First-principles data

We ran PET-OMat-S (machine-learned potential) on YAlF6 (Fm-3m) (+1.5% biaxial strain in the (001) plane) and found that its volume is 17 Å³ per atom.